Calculated properties

| formula | space group | method | remark | highest zone-center phonon [cm-1] |
|---|---|---|---|---|
| Ti₂Hf₂CN₃ | Pmmm, #47 | PBEsol | without LO-TO splitting | 707 |